Simulation summary

## clean Ge(111)-2×2 with adatoms, reaction SbH3(g) → SbH2* + H* (dissociative adsorption; SbH2 goes to the Ge adatom and H to the Ge rest atom) at an adatom and the nearest rest atom (bare Ge and bare Ge), 1.66 nm² cell
r2SCAN+rVV10 results
Sb-Ge distance at the transition state (a bond that the reaction forms): 2.93 Å
H-Ge distance at the transition state (a bond that the reaction forms): 1.95 Å
Sb-H distance at the transition state (a bond that the reaction breaks): 1.89 Å
lower bound on the transition state's imaginary frequency: 187 cm-1